1. CoGdC in No. 131, Y(Gd), 12.5% Y doping: PBEsol D(E) averaged from about 0.4 eV below to about 0.4 eV above EF 0.741 states/eV per atom, DOS spin polarization near EF 18.21 %, M_tot per cell 47.48 μB, maximum atom-resolved spin moment 6.912 μB
2. FeLa₂NaO₆ in No. 148, Zr(La), substituted fraction x = 1/6: r2SCAN (remark: doubtful: the run may have ended in a false, metastable or unconverged electronic or spin state) theoretical largest gap near EF 1.263 eV, theoretical ε(lowest unoccupied) − ε(highest occupied) 0.000 eV